First-principles data

## ZnTe, P migration by the interstitial mechanism, zinc-blende, charge -1
RPA+ on HSE06's orbitals results
remark: The final single points moved r2SCAN's barrier by -0.15 eV, so it depends on the k-points, or on which electronic state a run finds; this method missed its lab check
activation energy for migration at least along [1 0 -1]: 0.54 eV

## NiMnS4 (C2/m)
HSE results
theoretical single-layer band gap: 0.74 eV

## HfS2Br2 (P-1)
r²SCAN+rVV10 results
theoretical lowest direct bandgap: 1.93 eV
theoretical band gap with SOC: 1.87 eV

## AsS2 (P21), (21-2) facet, 2 S termination above a half-occupied layer of As4S6, S, AsS (out of AsS2) and AsS, from the bulk band edges
HSE results
ionization potential (IP): 6.08 eV

## MgSb2O6 (P42/mnm), (101) facet, a half-occupied layer of O termination above a half-occupied layer of Mg, a half-occupied layer of O and O
r²SCAN results
E_surf: 1.61 J/m2

## monoclinic ZrO2, Ga_Zr-F_O associate
HSE results
remark: the host may rearrange around F_O–Ga_Zr(+2)
E(+2/+1) - E_VBM: 0.26 eV
E_CBM - E(+2/+1): 4.95 eV

## Mg8B5N10I (Imma), N_B, site multiplicity 8, Wyckoff letter h, frac. coords 0 0.04 0.65
r²SCAN with HSE06 band edges results
remark: further charges may be stable
ZPL position for hole capture by a center of charge 0: 2.02 eV
Franck-Condon shift dFC for capture of a hole by a center of charge 0: 1.30 eV
mean phonon energy ħω for hole capture at q = 0: 88 meV
lower bound on the Huang–Rhys factor S for hole capture in charge state 0: 14.8
classical barrier ΔEb for non-radiative hole capture in the 0 charge state: 0.10 eV

## β-NbH, (110) facet, a half-occupied layer of Nb termination above NbH2
r²SCAN results
E_surf: 2.35 J/m2